Calculated properties

* caesium sulfamate in No. 14, (1 0 0)-oriented surface, outermost layer H, subsurface O, from the bulk band edges: DFT-r2SCAN electron affinity 0.26 eV
* BaMg₂Ti₂O₇ in No. 44, (0 1 0)-oriented surface, outermost layer BaO, subsurface TiO₂, from the bulk band edges: DFT-r2SCAN electron affinity 0.70 eV
* La₃Os₂O₁₀ in No. 12, (1 1 0)-oriented surface, outermost layer a half-occupied layer of La, subsurface O and O, from the bulk band edges: DFT-HSE06 electron affinity 3.12 eV
* CdZn₄Te₄Se in No. 44, (0 1 0)-oriented surface, outermost layer Zn, subsurface Te, Te, Zn and CdSe, from the bulk band edges: r²SCAN+rVV10 electron affinity 3.82 eV
* dibismuth triselenide in No. 12, (0 0 1)-oriented surface, outermost layer 2 Se, subsurface Bi, from the bulk band edges: r²SCAN+rVV10 electron affinity 5.24 eV
* SrBi2Ta2O9 in Aea2, (010) surface, ending in SrO over 2 O, from the bulk band edges: DFT-r2SCAN electron affinity 1.01 eV; vs measured: SrBi2Ta2O9 (Cmc21): electron affinity 3.4 eV (film, XPS)
* BaLaAlO₄ in No. 19, (0 1 1)-oriented surface, outermost layer a half-occupied layer of O, subsurface O, from the bulk band edges: DFT-HSE06 electron affinity -0.39 eV
* Sr₂AlMoO₆ in No. 139, (1 1 0)-oriented surface, outermost layer Sr₂O₂, subsurface AlMoO₄, from the bulk band edges: r²SCAN+U electron affinity 1.80 eV